Computed values

According to DFT-PBEsol, TaLuSe4 in #13 ([010] axis strained uniaxially by -2%) has a calculated smallest direct gap of 0.562 eV.
At the MS0 level, ZnLa2Si in #225 (at the lattice parameters of La2AgSi) shows a density of states within about 0.2 eV of the Fermi level of 0.622 states/eV per atom and a mean Fermi velocity of 4.057 10⁵ m/s.
According to MS2, InZr7 in #225 has a density of states within about 0.2 eV of the Fermi level of 1.319 states/eV per atom.
According to hybrid DFT (HSE06), CdSr2O3 in #164 has a volume of 15.5 Å³/atom.